Calculated properties

Bi4Se2S (R-3m) by LDA → enthalpy of formation -0.26 eV per atom
tetragonal LaBiO2Cl2 (P4mm, No. 99) by HSE → enthalpy of formation -2.30 eV per atom